DFT results

Within PET-OMAD-S (machine-learned potential), trigonal ordered In₀.₅Ga₀.₅Sb [P3m1] is found to have a K_0 of 44 GPa.